When the reaction O-H* + Al(acac)3 → O-Al(acac)2* + Hacac (first ligand exchange) on hydroxylated α-Al2O3(0001) with 15.3 bridging OH per nm² (1.37 nm² cell) is calculated with r2SCAN+rVV10 (remark: other bonds change too), the highest occupied level of the slab (after the step, with any gaseous product gone, relative to vacuum) is -5.24 eV, the lowest unoccupied level of the slab (after the step, with any gaseous product gone, relative to vacuum) is -2.09 eV and the change in the cell's outward dipole (after the step, with any gaseous product gone, from the surface before the step) is 0.25 e Å.

We ran hybrid DFT (HSE06) on interstitial O in amorphous In-Ga-Zn oxide (In:Ga:Zn = 3:1:2) (at a site where it rests at charge 0 as a peroxide ion, with O bonded to Zn at 1.99 Å, In at 2.29 Å, In at 2.36 Å, and O bonded to In at 2.15 Å, In at 2.48 Å) (remark: a learned potential made the glass; not checked against measurements, and a related check on crystals missed; a single hole may be bound too weakly; one site in one model) and found that its transition level below conduction band (0/-1) is 0.57 eV, its transition level below conduction band (-1/-2) is 1.12 eV, its transition level above valence band (0/-1) is 1.64 eV and its transition level above valence band (-1/-2) is 1.09 eV.

When the reaction O-H* + In(EtCp) → O-In* + EtCpH (first ligand exchange) on hydroxylated bixbyite In2O3(111) with 3.4×10¹⁴ cm⁻² bridging OH groups (1.78 nm² cell) is calculated with r2SCAN+rVV10 (remark: not checked against measurements), the reaction energy (from the separated reactants to the separated products) is 0.27 eV, the reaction energy (from the separated reactants to the separated products, at the best site found) is -0.19 eV, the reaction energy (from the separated reactants to the adsorbed products, before desorption) is -0.45 eV and the desorption energy of the gaseous product is 0.72 eV.

When the gas-phase dissociative electron attachment e⁻ + IrCp(vtms)(CO) → IrCp(CO)⁻ + SiMe3(vinyl) (vtms: vinyltrimethylsilane) is calculated with B2GP-PLYP-D3(BJ)//ωB97X-D3(BJ) (remark: not checked against measurements), the thermochemical threshold energy at 0 K is 1.24 eV.